1. a-InGaZnO₄ (cooling rate 3 K/ps), In atom (bonded to 6 O; 3.90 Å from the defect) at an O vacancy holding one H (charge +1; as H on metal; the missing O was bonded to 1 In, 1 Ga and 1 Zn; nearest metals In at 1.7 Å, Ga at 2.1 Å, Zn at 2.2 Å, Zn at 2.8 Å and Ga at 3.0 Å): DFT (r2SCAN) (remark: such values missed their lab check, which had only other elements; a learned potential made the glass) ¹¹⁵In NMR quadrupolar coupling parameter C_Q 162 MHz, η (EFG) 0.56